Computed values

Calculations on a single Al adatom on monolayer MoTe2 with DFT-PBEsol (remark: the same calculation in r2SCAN+rVV10 missed its lab check on metal adatoms) yield an atomic adsorption energy with respect to the isolated atom (negative means binding) of -1.564 eV.
With HSE06+D3(BJ)//r2SCAN+rVV10, we obtain for a single Al adatom on monolayer WSe2 (remark: the same calculation in r2SCAN+rVV10 missed its lab check on metal adatoms; D3's coefficients switch near this geometry; the program warned about an electronic state) an atomic adsorption energy with respect to the isolated atom (negative means binding) of -1.151 eV.
With RPBE, we obtain for a single Pd adatom on Cu(110) (remark: the same calculation in r2SCAN+rVV10 missed its lab check on metal adatoms) an atomic adsorption energy with respect to the isolated atom (negative means binding) of -3.181 eV.
With DFT-PBEsol, we obtain for a single Mn adatom on monolayer MoS2 under 1.5% of biaxial tension (remark: the same calculation in r2SCAN+rVV10 missed its lab check on metal adatoms; functionals disagree on its spin) an atomic adsorption energy with respect to the isolated atom (negative means binding) of -1.807 eV.
With HSE06+D3(BJ)//r2SCAN+rVV10, we obtain for F/1T-HfS2 monolayer (single adatom) (remark: not checked against measurements; the program warned about an electronic state; may depend on the cell and k-mesh) an atomic adsorption energy with respect to the isolated atom (negative means binding) of -1.915 eV.
With rev-vdW-DF2, we obtain for a single Ga adatom on Si(100)-(2×1), with one Cl on each dimer atom (remark: the same calculation in r2SCAN+rVV10 missed its lab check on metal adatoms) an atomic adsorption energy with respect to the isolated atom (negative means binding) of -1.722 eV.
With rev-vdW-DF2, we obtain for a single Si adatom on α-quartz SiO2(0001) with 9.7 geminal silanols per nm² (remark: not checked against measurements; the adatom is only metastable, as it can react with the surface) an atomic adsorption energy with respect to the isolated atom (negative means binding) of -0.846 eV.
Calculations on an isolated Os adatom on clean β-Si3N4(0001) with r2SCAN+rVV10 (remark: this method missed its lab check on metal adatoms; the surface is metastable, as it has a lower form) yield an atomic adsorption energy with respect to the isolated atom (negative means binding) of -6.032 eV.
With rev-vdW-DF2, we obtain for a single Ge adatom on bare CoSi2(111), ending in a Si-Co-Si trilayer (remark: not checked against measurements) an atomic adsorption energy with respect to the isolated atom (negative means binding) of -4.536 eV.
Calculations on a single Pb adatom on uncoated GaN(10-10) with DFT-PBEsol (remark: the same calculation in r2SCAN+rVV10 missed its lab check on metal adatoms) yield an atomic adsorption energy with respect to the isolated atom (negative means binding) of -2.651 eV.
With r2SCAN+rVV10, we obtain for an isolated Rh adatom on Mo(211) (remark: this method missed its lab check on metal adatoms; the program warned about an electronic state; the slab's magnetism may be an artefact) an atomic adsorption energy with respect to the isolated atom (negative means binding) of -6.163 eV.
Calculations on a single Au adatom on Ru(0001) under 3% of biaxial compression with r2SCAN+rVV10 (remark: this method missed its lab check on metal adatoms) yield an atomic adsorption energy with respect to the isolated atom (negative means binding) of -3.652 eV.
With DFT-PBEsol, we obtain for Pt/1T-PtSe2 monolayer (single adatom) (remark: the same calculation in r2SCAN+rVV10 missed its lab check on metal adatoms) an atomic adsorption energy with respect to the isolated atom (negative means binding) of -3.668 eV.
Calculations on a single Cr adatom on uncoated InP(110) with DFT-PBEsol (remark: the same calculation in r2SCAN+rVV10 missed its lab check on metal adatoms; the adatom is metastable, as it's lower once it enters or rearranges the surface; it lies within the top layers, so is no ordinary adatom) yield an atomic adsorption energy with respect to the isolated atom (negative means binding) of -2.671 eV.
Calculations on a single tungsten adatom on the (111) surface of rhodium with quarter-monolayer carbon coverage with DFT-PBEsol (remark: the same calculation in r2SCAN+rVV10 missed its lab check on metal adatoms; the adatom is metastable, as it's lower once it enters or rearranges the surface; the added element's arrangement is assumed) yield an atomic adsorption energy with respect to the isolated atom (negative means binding) of -8.886 eV.
With DFT-PBEsol, we obtain for an isolated Pd adatom on Al(111) (remark: the same calculation in r2SCAN+rVV10 missed its lab check on metal adatoms) an atomic adsorption energy with respect to the isolated atom (negative means binding) of -4.673 eV.
Calculations on an isolated Si adatom on V(110) with r2SCAN+rVV10 (remark: not checked against measurements; the slab's magnetism may be an artefact) yield an atomic adsorption energy with respect to the isolated atom (negative means binding) of -5.214 eV.
Calculations on one Au atom adsorbed on the Pt(111) slab with an applied equibiaxial tensile strain of 1.5% with DFT-PBEsol (remark: the same calculation in r2SCAN+rVV10 missed its lab check on metal adatoms) yield an atomic adsorption energy with respect to the isolated atom (negative means binding) of -3.344 eV.
Calculations on a single Ru adatom on monolayer h-BN under 3% of biaxial tension with HSE06+D3(BJ)//r2SCAN+rVV10 (remark: the same calculation in r2SCAN+rVV10 missed its lab check on metal adatoms) yield an atomic adsorption energy with respect to the isolated atom (negative means binding) of -1.027 eV.
With rev-vdW-DF2, we obtain for a single Re adatom on bare AlN(10-10) (remark: the same calculation in r2SCAN+rVV10 missed its lab check on metal adatoms; functionals disagree on its spin) an atomic adsorption energy with respect to the isolated atom (negative means binding) of -2.894 eV.
With r2SCAN+rVV10, we obtain for one Ni atom adsorbed on the W(110) slab with an applied equibiaxial tensile strain of 3% (remark: this method missed its lab check on metal adatoms) an atomic adsorption energy with respect to the isolated atom (negative means binding) of -4.789 eV.
Calculations on a single Hf adatom on uncoated TaC(100) with RPBE (remark: the same calculation in r2SCAN+rVV10 missed its lab check on metal adatoms) yield an atomic adsorption energy with respect to the isolated atom (negative means binding) of -3.905 eV.